Computed values

PBE+U gives BaFe2B2O7 (Cmcm) a largest local magnetic moment (spin contribution) of 4.210 μB.
PBEsol gives LiAuCl2 (P4/mmm) a CBM effective mass of 0.27 m_0.
r²SCAN gives SnSi2CGe2 (Imm2) (remark: doubtful: it includes the strain energy of another functional's geometry) a ΔE_f of 0.4 eV/atom.
PBEsol predicts that Ba3HfZr2O9 (Cmmm) has an a-axis lattice constant of 5.907 Å, a b-axis length of 17.72 Å, a c of 4.177 Å, a mass per unit volume of 6.964 g/cm^3, an average nearest-neighbour interatomic distance of 2.259 Å and a minimum first-shell distance around Hf of 2.079 Å.
vdW-DF-cx predicts that InTaCSn (P3m1) (at 0.5 gigapascals) has a density of states within about 0.2 eV of the Fermi energy of 0.447 states/eV per atom and a ⟨v_F⟩ of 3.785 10⁵ m/s.
rigid-ion Morse (force field) gives MgZnO2 (P3m1) ((0001) biaxial strain, ε = -2.25%) a volume of 12 Å^3/atom.
PBEsol gives Cd4Se3S (Pm-3m) ((001) biaxial strain, ε = -1%) an energy relative to the unstrained structure of 2.124 meV/atom and a mean in-plane stress σ_∥ (positive = tensile) of -1.506 GPa.
LDA gives AgLiS (Cmcm) ((010) biaxial strain, ε = +2%) an a-axis lattice constant of 4.597 Å, a b-axis length of 6.311 Å, a c of 7.250 Å, a mass per unit volume of 4.638 g/cm^3, an average nearest-neighbour interatomic distance of 2.366 Å and a minimum first-shell distance around Li of 2.397 Å.
MACE-MPA-0 (machine-learned potential) predicts that Cs2LiGaI6 (P4/mmm) has a bulk modulus B_0 of 7 GPa.
MACE-MPA-0 (machine-learned potential) predicts that Pb3HfTi2O9 (P4/mmm) has a volume of 13 Å^3/atom.
PET-MAD-S 1.6 (machine-learned potential) predicts that CuAlPt2F12 (P-1) (remark: without LO-TO splitting) has an ω_max(Γ) of 619 1/cm.
r²SCAN gives Ni4GeSi3 (Pm) ((001) biaxial strain, ε_∥ = +3%, ε_⊥ = 0) a calculated bandgap of 0.0 eV.
PBE predicts that Cr3Ni3B2 (P21) has a total magnetic moment per atom of 0.3 Bohr magnetons per atom.
r²SCAN gives TaNb5C6 (P-6) ((0001) biaxial strain, ε = -1%) an a-axis lattice constant of 5.258 Å, a c of 6.050 Å, a mass per unit volume of 8.225 g/cm^3, an average nearest-neighbour interatomic distance of 2.162 Å, a minimum first-shell distance around Nb of 2.144 Å and a maximum first-shell Nb–neighbour separation r_max of 2.209 Å.
WC gives a nanosheet of iron selenide (+0.5% in-plane biaxial strain) (remark: doubtful) a density of states within about 0.2 eV of the Fermi energy of 0.686 states/eV per atom.
MACE-MPA-0 (machine-learned potential) predicts that CaMgZr2P4 (P4/mmm) has a ΔE_f of -1.0 eV/atom.